Relaxed structures from a DFT study of Ge on Ga's site at the Ga core of the 90° Shockley partial in GaAs (F-43m)

They can include metastable forms and reference structures, such as a clean host or a free molecule. Learned potentials proposed many of the starting structures, and made any amorphous part.

The defect in the dipole's cell (As288Ga287Ge, charge +1), relaxed in r2SCAN:
576
Lattice="19.6274 -19.6999 0.0151 21.968 19.6999 -0.0305 0 0 16.0337" pbc="T T T"
Ga 22.718 -15.994 0.01
As 15.679 -13.53 0.01
As 22.622 -13.538 0.007
Ga 18.001 -12.709 0.011
As 10.98 -10.256 0.02
As 17.969 -10.248 0.008
Ga 20.29 -9.434 0.006
As 20.325 -6.975 0.006
As 27.201 -6.994 0
Ga 22.644 -6.154 0.003
Ga 29.505 -6.205 0.019
Ga 8.61 -6.144 0.012
Ga 15.71 -6.143 0
As 8.493 -3.664 0.007
As 22.766 -3.693 0.001
As 29.561 -3.747 0.012
Ga 3.806 -2.86 0.012
Ga 18.206 -2.862 0
Ga 25.086 -2.865 -0.007
As 18.543 -0.419 0
Ga 1.098 0.419 0.02
As 35.444 2.826 0.003
As 21.148 2.874 -0.004
As 14.365 3.009 -0.008
Ga 23.478 3.71 -0.007
Ga 37.755 3.712 -0.013
Ga 16.65 3.755 0.001
As 30.601 6.104 0.03
As 16.713 6.188 0.006
As 23.586 6.166 -0.003
Ga 19.007 6.993 -0.002
Ga 25.915 6.978 0.001
Ga 32.938 6.953 -0.001
As 12.133 9.406 -0.013
As 19.025 9.438 0.002
As 25.95 9.442 -0.003
Ga 14.429 10.202 0.026
Ga 21.321 10.265 -0.007
Ga 28.276 10.262 0.009
As 21.281 12.72 -0.01
As 28.25 12.734 -0.008
Ga 16.686 13.462 -0.01
Ga 23.582 13.544 -0.014
As 23.473 15.999 -0.023
Ga 18.847 16.798 -0.021
As 3.443 -0.413 0.078
Ga 7.889 0.388 0.063
Ga 30.587 3.617 0.085
As 14.403 12.641 0.068
Ga 31.871 -3.02 0.215
Ga 13.907 0.631 0.271
As 32.429 -0.629 0.724
Ga 11.678 0.611 1.328
As 34.722 -0.618 1.741
Ga 12.163 -6.075 1.931
As 12.233 -3.564 1.857
As 28.792 -0.478 1.948
Ga 24.333 0.426 1.932
As 10.97 2.925 1.896
Ga 8.703 7.007 1.946
As 16.979 -16.814 2.011
Ga 19.284 -15.983 2.015
As 19.169 -13.531 2.012
As 26.046 -13.51 1.988
Ga 14.471 -12.745 2.016
Ga 21.475 -12.714 2.01
As 14.467 -10.261 2.009
As 21.439 -10.259 2.007
As 28.306 -10.262 1.989
Ga 30.615 -9.512 2.001
Ga 9.814 -9.403 2.029
Ga 16.803 -9.434 2.014
Ga 23.742 -9.435 2.007
As 30.605 -7.085 2.008
As 16.842 -6.964 2.019
As 23.769 -6.983 2.006
As 9.82 -6.906 2.022
Ga 19.181 -6.152 2.011
Ga 26.074 -6.178 2.001
As 5.029 -3.67 2.019
As 19.309 -3.691 2.017
As 26.167 -3.721 1.998
Ga 35.104 -3.038 2.007
Ga 21.648 -2.857 2.002
Ga 28.47 -2.936 2.013
Ga 14.722 -2.779 1.968
As 21.978 -0.409 1.984
Ga 17.521 0.422 2.033
Ga 39.267 0.433 1.97
As 4.235 2.875 1.999
As 17.724 2.876 2.005
As 24.64 2.873 1.987
Ga 34.154 3.572 2.008
Ga 20.028 3.704 2.004
Ga 27.012 3.669 1.997
Ga 6.491 3.75 1.963
Ga 13.214 3.821 1.971
As 27.089 6.139 2
As 34.101 6.074 1.994
As 13.271 6.238 2.003
As 20.132 6.157 2.003
Ga 29.436 6.94 2.04
Ga 15.576 6.984 2.011
Ga 22.439 6.99 2.002
As 15.581 9.418 2.026
As 22.474 9.447 2
As 29.46 9.43 2.014
Ga 17.871 10.24 2.008
Ga 24.788 10.272 2
As 17.831 12.687 2.006
As 24.762 12.734 1.994
Ga 20.115 13.523 1.995
Ga 27.079 13.569 2.002
As 20.003 15.977 1.982
Ga 22.282 16.818 1.979
As 21.954 19.274 1.984
Ga 32.889 -6.306 2.115
Ga 7.34 -2.773 2.092
As 15.225 -0.379 2.063
Ga 4.636 0.43 2.066
As 31.708 2.771 2.137
As 32.853 -3.875 2.24
As 7.028 -0.33 2.213
Ga 31.035 0.395 2.455
As 11.762 -0.359 3.647
Ga 11.162 -2.731 3.928
As 38.072 -0.429 3.913
Ga 27.648 0.404 3.903
Ga 35.689 0.415 3.878
Ga 9.858 3.801 3.929
As 9.848 6.231 3.942
As 20.437 -16.822 4.018
Ga 22.728 -15.992 4.022
As 15.675 -13.54 4.015
As 22.617 -13.543 4.014
Ga 17.998 -12.717 4.014
Ga 24.909 -12.724 4.008
As 10.98 -10.262 4.027
As 17.971 -10.257 4.013
As 24.865 -10.278 4.008
Ga 27.16 -9.482 3.998
Ga 13.301 -9.385 4
Ga 20.291 -9.441 4.011
As 20.327 -6.983 4.011
As 27.158 -7.048 4.006
As 13.319 -6.887 3.979
Ga 29.467 -6.338 4.012
Ga 22.642 -6.155 4.007
Ga 15.681 -6.107 4.016
Ga 8.665 -6.007 4.034
As 29.459 -3.922 4.001
As 36.235 -3.769 4.031
As 22.761 -3.7 4.004
As 15.771 -3.639 4.029
As 8.693 -3.496 4.04
Ga 3.784 -2.873 4.018
Ga 25.076 -2.878 3.999
Ga 18.164 -2.843 4.015
As 3.44 -0.42 4.018
As 25.349 -0.424 3.973
Ga 1.121 0.424 3.994
Ga 20.882 0.423 4.023
As 28.15 2.828 4.024
As 14.289 2.873 3.958
As 21.16 2.874 4.004
As 35.414 2.858 3.996
As 7.573 3.001 3.993
Ga 16.586 3.687 4.003
Ga 23.491 3.704 3.996
Ga 37.752 3.701 3.978
As 16.684 6.14 4.012
As 23.598 6.165 4
Ga 32.94 6.942 4.008
Ga 12.138 7.017 4.005
Ga 18.984 6.962 4.006
Ga 25.927 6.987 4.001
As 12.129 9.443 4.01
As 19.012 9.414 4.007
As 25.969 9.458 4
Ga 14.439 10.193 4.038
Ga 21.309 10.251 4.004
Ga 28.299 10.298 4.01
As 21.272 12.707 3.999
As 28.302 12.784 4
Ga 16.687 13.48 4.018
Ga 23.572 13.533 3.995
As 23.457 15.987 3.983
Ga 18.849 16.818 3.979
As 18.532 -0.403 4.077
Ga 14.066 0.403 4.055
Ga 30.57 3.61 4.132
As 30.596 6.097 4.072
As 14.422 12.621 4.079
Ga 31.668 -3.047 4.243
Ga 8.072 0.617 4.299
As 31.153 -0.642 4.772
Ga 10.309 0.608 5.335
As 28.851 -0.625 5.762
As 34.776 -0.481 5.927
Ga 39.246 0.422 5.927
As 10.945 2.926 5.909
As 16.957 -16.822 6.016
Ga 19.269 -15.994 6.02
As 19.159 -13.538 6.022
As 26.044 -13.503 6.026
Ga 14.506 -12.698 6.017
Ga 21.468 -12.722 6.021
As 21.43 -10.266 6.019
As 28.309 -10.263 6.002
As 14.482 -10.228 6.003
Ga 30.61 -9.486 6.031
Ga 9.814 -9.396 6.03
Ga 16.815 -9.42 6.014
Ga 23.733 -9.446 6.011
As 30.603 -7.056 6.039
As 16.851 -6.96 6.008
As 23.754 -6.996 6.014
As 9.825 -6.903 6.029
Ga 19.187 -6.15 6.012
Ga 26.06 -6.208 6.012
Ga 12.169 -6.051 6.008
As 26.126 -3.761 6.012
As 4.994 -3.7 6.014
As 19.314 -3.695 6.008
As 12.227 -3.564 6.001
Ga 28.425 -3.03 5.986
Ga 21.653 -2.863 6.009
Ga 35.078 -2.945 6.018
Ga 7.293 -2.805 6.022
As 21.992 -0.417 6.018
Ga 24.31 0.438 5.998
As 4.231 2.88 6.014
As 17.7 2.868 6.012
As 24.623 2.883 6.009
Ga 13.236 3.717 5.972
Ga 20.018 3.69 6.004
Ga 26.978 3.698 6.002
Ga 34.234 3.69 6.037
Ga 6.495 3.759 6.021
As 20.125 6.148 6.009
As 13.259 6.164 5.992
As 27.078 6.159 6.013
As 34.154 6.154 6.011
Ga 8.709 6.999 5.964
Ga 15.557 6.96 6.018
Ga 22.436 6.976 6.004
Ga 29.42 6.97 6.048
As 15.575 9.4 6.039
As 22.469 9.434 6.006
As 29.455 9.448 6.022
Ga 17.869 10.22 6.011
Ga 24.782 10.256 6.004
As 17.839 12.666 6.01
As 24.748 12.715 5.998
Ga 20.116 13.529 6.001
Ga 27.061 13.546 5.997
As 20.005 15.987 5.987
Ga 22.286 16.827 5.987
As 21.971 19.287 5.964
Ga 32.898 -6.294 6.093
Ga 14.64 -2.774 6.058
As 6.745 -0.397 6.095
Ga 4.464 0.419 6.055
Ga 17.335 0.424 6.072
As 32.867 -3.86 6.173
As 14.941 -0.328 6.2
As 31.908 2.823 6.151
Ga 32.55 0.441 6.46
As 10.195 -0.386 7.637
Ga 10.807 -2.772 7.91
As 25.509 -0.423 7.939
Ga 27.901 0.416 7.898
Ga 35.928 0.391 7.882
Ga 9.873 3.773 7.928
As 20.428 -16.823 8.026
Ga 22.718 -15.994 8.027
As 15.677 -13.526 8.026
As 22.622 -13.538 8.024
Ga 18 -12.706 8.028
Ga 24.905 -12.68 8.018
As 10.979 -10.252 8.037
As 17.966 -10.245 8.024
As 24.878 -10.238 8.017
Ga 13.311 -9.414 8.013
Ga 20.288 -9.432 8.023
Ga 27.184 -9.443 8.007
As 20.321 -6.973 8.023
As 27.201 -6.995 8.017
As 13.352 -6.94 7.989
Ga 22.641 -6.154 8.02
Ga 29.505 -6.205 8.036
Ga 8.588 -6.118 8.031
Ga 15.702 -6.137 8.017
As 36.228 -3.796 8.004
As 8.499 -3.661 8.03
As 15.829 -3.681 8.011
As 22.761 -3.693 8.018
As 29.562 -3.747 8.029
Ga 3.801 -2.863 8.028
Ga 18.191 -2.864 8.018
Ga 25.083 -2.865 8.01
As 18.54 -0.422 8.018
As 38.224 -0.436 7.965
Ga 1.099 0.419 8.037
Ga 20.861 0.424 8.001
As 35.444 2.827 8.02
As 7.63 2.882 7.999
As 21.145 2.872 8.013
As 28.186 2.856 7.983
As 14.365 3.004 8.007
Ga 23.476 3.708 8.01
Ga 37.754 3.715 8.004
Ga 16.648 3.754 8.017
As 30.601 6.104 8.046
As 9.843 6.204 7.963
As 16.714 6.187 8.022
As 23.583 6.163 8.014
Ga 12.14 6.98 7.993
Ga 19.007 6.992 8.015
Ga 25.912 6.975 8.018
Ga 32.937 6.958 8.016
As 12.134 9.409 8.004
As 19.024 9.438 8.019
As 25.946 9.436 8.014
Ga 14.43 10.203 8.043
Ga 21.32 10.264 8.01
Ga 28.27 10.259 8.026
As 21.279 12.719 8.006
As 28.242 12.723 8.009
Ga 16.687 13.463 8.007
Ga 23.58 13.543 8.003
As 23.468 15.999 7.993
Ga 18.849 16.799 7.995
As 3.441 -0.414 8.092
Ga 7.906 0.405 8.073
Ga 30.587 3.618 8.101
As 14.404 12.642 8.085
Ga 31.871 -3.019 8.232
Ga 13.897 0.624 8.283
As 32.429 -0.629 8.741
Ga 11.65 0.616 9.302
As 34.722 -0.618 9.757
As 12.239 -3.568 9.87
Ga 24.331 0.426 9.949
As 10.974 2.93 9.911
As 16.979 -16.813 10.027
Ga 19.284 -15.982 10.032
As 19.168 -13.53 10.028
As 26.046 -13.508 10.007
Ga 14.47 -12.741 10.033
Ga 21.475 -12.713 10.026
As 14.464 -10.255 10.026
As 21.438 -10.259 10.024
As 28.307 -10.265 10.008
Ga 30.616 -9.512 10.019
Ga 9.813 -9.392 10.044
Ga 16.8 -9.43 10.032
Ga 23.741 -9.435 10.024
As 30.605 -7.085 10.025
As 16.837 -6.96 10.036
As 23.768 -6.983 10.022
As 9.826 -6.899 10.028
Ga 19.176 -6.151 10.03
Ga 26.074 -6.178 10.018
Ga 12.172 -6.05 9.956
As 5.017 -3.671 10.039
As 19.301 -3.69 10.036
As 26.166 -3.721 10.014
Ga 35.105 -3.037 10.024
Ga 21.642 -2.857 10.02
Ga 28.47 -2.936 10.03
Ga 14.684 -2.801 9.993
As 28.792 -0.478 9.965
As 21.976 -0.41 10.001
Ga 17.509 0.416 10.047
Ga 39.268 0.433 9.988
As 4.235 2.874 10.015
As 17.721 2.871 10.021
As 24.639 2.873 10.004
Ga 34.154 3.573 10.024
Ga 20.025 3.701 10.02
Ga 27.011 3.669 10.014
Ga 6.489 3.753 9.976
Ga 13.215 3.823 9.983
As 27.089 6.138 10.016
As 34.101 6.075 10.01
As 13.273 6.239 10.018
As 20.13 6.155 10.02
Ga 8.705 7.004 9.965
Ga 15.577 6.985 10.027
Ga 22.437 6.988 10.019
As 15.582 9.419 10.043
As 22.472 9.445 10.017
As 29.461 9.43 10.029
Ga 17.871 10.24 10.025
Ga 24.785 10.27 10.016
As 17.831 12.687 10.023
As 24.757 12.731 10.011
Ga 20.115 13.523 10.012
Ga 27.073 13.568 10.013
As 20.003 15.977 10
Ga 22.282 16.818 9.997
As 21.955 19.274 10.002
Ga 32.89 -6.306 10.132
Ga 7.331 -2.789 10.065
As 15.218 -0.396 10.073
Ga 4.638 0.428 10.078
Ga 29.436 6.942 10.056
As 7.021 -0.339 10.211
As 31.708 2.771 10.154
As 32.854 -3.875 10.256
Ga 31.035 0.395 10.471
As 11.77 -0.361 11.631
Ga 11.157 -2.732 11.908
As 38.072 -0.429 11.93
Ga 27.648 0.404 11.919
Ga 35.689 0.415 11.895
Ga 9.861 3.791 11.944
As 20.437 -16.822 12.034
Ga 22.728 -15.992 12.037
As 15.675 -13.541 12.031
As 22.617 -13.543 12.031
Ga 17.998 -12.717 12.031
Ga 24.909 -12.725 12.026
As 10.98 -10.264 12.04
As 17.97 -10.257 12.029
As 24.865 -10.279 12.026
Ga 27.161 -9.483 12.015
Ga 13.301 -9.386 12.024
Ga 20.291 -9.441 12.028
As 20.327 -6.983 12.027
As 27.158 -7.049 12.022
As 13.32 -6.889 12
Ga 29.467 -6.338 12.028
Ga 22.642 -6.155 12.024
Ga 15.68 -6.107 12.04
Ga 8.665 -6.009 12.032
As 29.459 -3.923 12.018
As 36.235 -3.77 12.048
As 22.761 -3.7 12.019
As 15.767 -3.64 12.049
As 8.689 -3.497 12.03
Ga 3.781 -2.874 12.032
Ga 25.076 -2.878 12.015
Ga 18.161 -2.843 12.039
As 3.44 -0.421 12.033
As 25.349 -0.424 11.99
Ga 1.121 0.424 12.012
Ga 20.88 0.423 12.039
As 28.15 2.828 12.041
As 14.289 2.874 11.972
As 21.159 2.874 12.02
As 35.414 2.858 12.012
As 7.574 2.997 12.006
Ga 16.586 3.687 12.018
Ga 23.491 3.704 12.012
Ga 37.752 3.701 11.994
As 16.684 6.14 12.029
As 9.85 6.223 11.962
As 23.598 6.165 12.017
Ga 32.94 6.941 12.023
Ga 12.138 7.014 12.02
Ga 18.983 6.962 12.023
Ga 25.927 6.987 12.017
As 12.129 9.44 12.027
As 19.012 9.414 12.024
As 25.969 9.457 12.016
Ga 21.309 10.251 12.021
Ga 28.299 10.297 12.023
As 21.271 12.706 12.017
As 28.302 12.784 12.011
Ga 16.687 13.48 12.035
Ga 23.571 13.533 12.012
As 23.455 15.987 12.004
Ga 18.849 16.818 11.996
As 18.528 -0.402 12.092
Ga 14.067 0.405 12.058
Ga 30.57 3.609 12.149
As 30.596 6.097 12.088
Ga 14.439 10.191 12.055
As 14.422 12.62 12.096
Ga 31.668 -3.048 12.26
Ga 8.051 0.609 12.292
As 31.153 -0.642 12.788
Ga 10.303 0.598 13.289
As 28.851 -0.626 13.779
As 34.775 -0.482 13.943
Ga 39.245 0.421 13.944
As 10.943 2.904 13.932
As 16.957 -16.823 14.032
Ga 19.269 -15.995 14.036
As 19.159 -13.539 14.038
As 26.044 -13.509 14.044
Ga 14.507 -12.703 14.035
Ga 21.467 -12.723 14.037
As 21.43 -10.267 14.035
As 28.309 -10.266 14.019
As 14.485 -10.233 14.021
Ga 30.61 -9.488 14.047
Ga 9.815 -9.409 14.044
Ga 16.817 -9.424 14.032
Ga 23.733 -9.446 14.027
As 16.855 -6.963 14.026
As 23.755 -6.996 14.03
As 9.82 -6.914 14.034
Ga 19.191 -6.152 14.03
Ga 26.06 -6.207 14.028
Ga 12.161 -6.08 14.032
As 26.127 -3.76 14.028
As 5.001 -3.7 14.033
As 19.32 -3.696 14.024
As 12.214 -3.566 14.014
Ga 28.426 -3.031 14.003
Ga 21.658 -2.863 14.026
Ga 35.077 -2.946 14.035
Ga 7.298 -2.795 13.994
As 21.993 -0.417 14.034
Ga 24.311 0.438 14.014
As 4.231 2.879 14.03
As 17.701 2.871 14.028
As 24.623 2.883 14.025
Ga 13.235 3.709 13.987
Ga 20.021 3.691 14.021
Ga 26.978 3.698 14.018
Ga 6.497 3.751 14.036
As 20.126 6.149 14.026
As 13.256 6.158 14.008
As 27.078 6.159 14.03
As 34.154 6.152 14.027
Ga 8.709 6.996 13.98
Ga 15.555 6.956 14.034
Ga 22.437 6.978 14.021
As 22.471 9.436 14.023
As 29.454 9.447 14.037
Ga 17.868 10.219 14.028
Ga 24.785 10.257 14.02
As 17.838 12.665 14.027
As 24.751 12.717 14.015
Ga 20.115 13.528 14.018
Ga 27.065 13.545 14.009
As 20.004 15.987 14.005
Ga 22.285 16.827 14.005
As 21.971 19.286 13.981
As 30.602 -7.058 14.056
Ga 32.898 -6.295 14.109
Ga 14.665 -2.754 14.086
As 6.746 -0.396 14.107
Ga 4.458 0.419 14.072
Ga 17.34 0.429 14.089
Ga 34.234 3.689 14.054
Ga 29.42 6.968 14.065
As 15.574 9.397 14.055
As 32.866 -3.861 14.19
As 14.938 -0.313 14.214
As 31.908 2.823 14.168
Ga 32.549 0.44 14.477
As 10.225 -0.377 15.648
Ge 10.803 -2.773 15.929
Ga 27.902 0.416 15.914
Ga 35.928 0.39 15.898
Ga 9.873 3.769 15.945
As 20.428 -16.823 16.043
Ga 24.905 -12.682 16.034
As 24.878 -10.239 16.033
Ga 13.314 -9.425 16.03
Ga 27.183 -9.442 16.022
As 13.358 -6.947 16.006
As 36.226 -3.797 16.021
As 15.841 -3.685 16.027
As 25.51 -0.423 15.955
As 38.223 -0.437 15.981
Ga 20.865 0.426 16.017
As 7.633 2.871 16.018
As 28.187 2.856 15.999
As 9.842 6.2 15.979
Ga 12.14 6.976 16.01
